* orthorhombic Ca3Al2Si2 (Immm, #71): DFT (r2SCAN) Ca root mean square displacement (1D RMSD) at 0 K 0.054 Å, Al root mean square displacement (1D RMSD) at 0 K 0.056 Å, Si root mean square displacement (1D RMSD) at 0 K 0.056 Å
* monoclinic Nb9MoO25 (C2, #5): r2SCAN+U vibrational free energy at 50 K 68 meV atom⁻¹, vibrational free energy at 100 K 67 meV atom⁻¹, vibrational free energy at 200 K 58 meV atom⁻¹, vibrational free energy at 298 K 42 meV atom⁻¹, vibrational free energy at 600 K -44 meV atom⁻¹, vibrational free energy at 1000 K -212 meV atom⁻¹
* perovskite strontium hafnium sulfide (Pnma, #62), n-type conduction: HSE06+SOC Seebeck coefficient at 600 K and a carrier concentration of 1e+18 cm⁻³ -633 μV K⁻¹, Seebeck coefficient at 600 K and a carrier concentration of 1e+19 cm⁻³ -436 μV K⁻¹, Seebeck coefficient at 600 K and a carrier concentration of 1e+20 cm⁻³ -249 μV K⁻¹, Seebeck coefficient at 600 K and a carrier concentration of 1e+21 cm⁻³ -84 μV K⁻¹
* Bi2Mo3O12 (P21/c), holes: hybrid DFT (HSE06) Seebeck coefficient at 900 K and a carrier concentration of 1e+18 cm⁻³ 728 μV K⁻¹, Seebeck coefficient at 900 K and a carrier concentration of 1e+19 cm⁻³ 529 μV K⁻¹, Seebeck coefficient at 900 K and a carrier concentration of 1e+20 cm⁻³ 332 μV K⁻¹, Seebeck coefficient at 900 K and a carrier concentration of 1e+21 cm⁻³ 140 μV K⁻¹
* tetragonal Zn2TeS (P-4m2, #115), free holes: HSE06+SOC Seebeck coefficient at 900 K and a carrier concentration of 1e+18 cm⁻³ 620 μV K⁻¹, Seebeck coefficient at 900 K and a carrier concentration of 1e+19 cm⁻³ 426 μV K⁻¹, Seebeck coefficient at 900 K and a carrier concentration of 1e+20 cm⁻³ 258 μV K⁻¹, Seebeck coefficient at 900 K and a carrier concentration of 1e+21 cm⁻³ 147 μV K⁻¹
* Ba2InRuO6 (P-3m1), Ru 3d5/2 core level: hybrid DFT (HSE06) binding energy EB (E_VBM = 0) 280.58 eV
* Ba2AuN (R-3m), electrons: r2SCAN+SOC (remark: The undoped crystal's own electrons and holes change the coefficient by 10 μV/K or more up to 10¹⁸ per cm³ at 600 K and up to 10¹⁹ at 900 K, and the second set's often at heavier doping and lower temperature too. Those values hang on the gap, and on giving electrons and holes the same relaxation time. r2SCAN usually makes a gap too narrow. HSE06 gives these bands a gap of 0.93 eV) Seebeck coefficient at 600 K and a carrier concentration of 1e+18 cm⁻³ -492 μV K⁻¹, Seebeck coefficient at 600 K and a carrier concentration of 1e+19 cm⁻³ -332 μV K⁻¹, Seebeck coefficient at 600 K and a carrier concentration of 1e+20 cm⁻³ -156 μV K⁻¹, Seebeck coefficient at 600 K and a carrier concentration of 1e+21 cm⁻³ -57 μV K⁻¹
* monoclinic N2TeSe2 (C2/m, #12): r2SCAN+rVV10 and r2SCAN wavenumber of the most intense infrared band 77 cm-1, maximum IR mode intensity 1024 km/mol, total infrared intensity 2293 km/mol, highest polar LO phonon frequency 229 cm-1
* monoclinic YHfF7 (P2_1, #4), free holes: HSE06+SOC (remark: The holes are so heavy that they may hop rather than move in bands, which the calculation assumes) Seebeck coefficient at 600 K and a carrier concentration of 1e+18 cm⁻³ 801 μV K⁻¹, Seebeck coefficient at 600 K and a carrier concentration of 1e+19 cm⁻³ 602 μV K⁻¹, Seebeck coefficient at 600 K and a carrier concentration of 1e+20 cm⁻³ 404 μV K⁻¹, Seebeck coefficient at 600 K and a carrier concentration of 1e+21 cm⁻³ 204 μV K⁻¹
* monoclinic Ca3CuIrO6 (C2/c, #15): DFT (r2SCAN) maximum phonon wavenumber 662 cm-1, average phonon wavenumber 311 cm-1, first-moment Debye temperature 597 K, widest phononic band gap 12 cm-1, vibrational energy at 0 K 57.9 meV atom⁻¹, specific heat cv at 298 K 0.472 J/g·K
* monoclinic Ba5SrO6 (C2/m, #12): DFT (r2SCAN) Ba root mean square displacement (1D RMSD) at 0 K 0.039 Å, Sr root mean square displacement (1D RMSD) at 0 K 0.042 Å, O root mean square displacement (1D RMSD) at 0 K 0.071 Å
* MgZnO2 (Pmc21): DFT (r2SCAN) root mean square displacement (RMSD) of oxygen atoms along a single axis at 0 K 5.4 pm, root mean square displacement (RMSD) of oxygen atoms along a single axis at 300 K 7.9 pm, root mean square displacement (RMSD) of magnesium atoms along a single axis at 0 K 5.0 pm, root mean square displacement (RMSD) of magnesium atoms along a single axis at 300 K 7.8 pm, root mean square displacement (RMSD) of zinc atoms along a single axis at 0 K 4.2 pm, root mean square displacement (RMSD) of zinc atoms along a single axis at 300 K 8.1 pm
* monazite-type lanthanum orthoarsenate (P2_1/c, #14), n-type conduction: r2SCAN+SOC Seebeck coefficient at 300 K and a carrier concentration of 1e+18 cm⁻³ -416 μV K⁻¹, Seebeck coefficient at 300 K and a carrier concentration of 1e+19 cm⁻³ -223 μV K⁻¹, Seebeck coefficient at 300 K and a carrier concentration of 1e+20 cm⁻³ -66 μV K⁻¹, Seebeck coefficient at 300 K and a carrier concentration of 1e+21 cm⁻³ 0 μV K⁻¹
* YPd2Sn (Fm-3m): DFT (r2SCAN) (remark: without LO-TO splitting) ω_max(Γ) 171 cm-1
* triclinic VS2F5 (P1, #1): r2SCAN+U+rVV10 (remark: has imaginary modes; may be too low, without LO-TO splitting) maximum phonon wavenumber 785 cm-1
* Sc2HfS5 (Cmcm), electrons: HSE06+SOC peak relaxation-time-normalized power factor at 300 K with S at least 100 μV K⁻¹ in absolute value 5.9 ×10¹⁰ W/(m K² s)
* orthorhombic Ag5VO4F2 (Amm2, #38): r2SCAN+SOC (remark: The undoped crystal's own electrons and holes change the coefficient by 10 μV/K or more up to 10¹⁹ per cm³ at 900 K, and the second set's often at heavier doping and lower temperature too. Those values hang on the gap, and on giving electrons and holes the same relaxation time. r2SCAN usually makes a gap too narrow. HSE06 gives these bands a gap of 1.97 eV) intrinsic carrier concentration at 600 K 2e+16 cm⁻³, intrinsic carrier concentration at 900 K 8.7e+17 cm⁻³
* rhombohedral Ba3ScIrO6 (R-3c, #167), at 300 kelvin: DFT (r2SCAN) wavenumber below which vibrational modes carry 50% of the heat current 65 cm-1, wavenumber below which vibrational modes carry 90% of the heat current 169 cm-1
* monoclinic Rb6AlSb3 (P2_1/m, #11): DFT (r2SCAN) (remark: The slope is steeper than 3 meV/K, far beyond any that we have tested, so it's doubtful; By 300 K the gap moves by over half of itself, which is too much for a theory of second order) electron-phonon contribution to the band gap temperature coefficient at 300 K (fixed lattice) -2.91 meV/K, zero-point vibrational correction to the bandgap without lattice expansion -194 meV, vibrational correction to the static bandgap at 300 K without lattice expansion -941 meV
* tetragonal Ba2Zn3As2O2 (I4/mmm, #139), n-type conduction: HSE06+SOC Seebeck coefficient at 900 K and a carrier concentration of 1e+18 cm⁻³ -510 μV K⁻¹, Seebeck coefficient at 900 K and a carrier concentration of 1e+19 cm⁻³ -323 μV K⁻¹, Seebeck coefficient at 900 K and a carrier concentration of 1e+20 cm⁻³ -144 μV K⁻¹
* monoclinic Sr4Te3Se (P2/c, #13), at 600 kelvin: r2SCAN+rVV10 heat-carrier mean free path (median) 16 nm, median phonon group velocity (heat-carrying modes) 1.8 km s⁻¹, median heat-carrier lifetime 8.0 ps
* Rb2Pb(SeO4)2 (R-3m), electrons: HSE06+SOC Seebeck coefficient at 600 K and a carrier concentration of 1e+18 cm⁻³ -603 μV K⁻¹, Seebeck coefficient at 600 K and a carrier concentration of 1e+19 cm⁻³ -406 μV K⁻¹, Seebeck coefficient at 600 K and a carrier concentration of 1e+20 cm⁻³ -219 μV K⁻¹, Seebeck coefficient at 600 K and a carrier concentration of 1e+21 cm⁻³ -85 μV K⁻¹
* monoclinic Sr2Ag(BO3)2 (C2/m, #12), at 300 kelvin: DFT (r2SCAN) a-axis lattice thermal conductivity of a single 100 nm grain 1.1 W m-1 K-1, κL ∥ b (within one 100 nm grain) 2.8 W m-1 K-1, grain-interior phonon thermal conductivity parallel to c at 100 nm grain size 2.4 W m-1 K-1
* monoclinic GdScBr6 (C2, #5): r2SCAN+rVV10 mean on-site force constant Φii of Gd 141 N/m, mean on-site force constant Φii of Sc 136 N/m, mean on-site force constant Φii of Br 67 N/m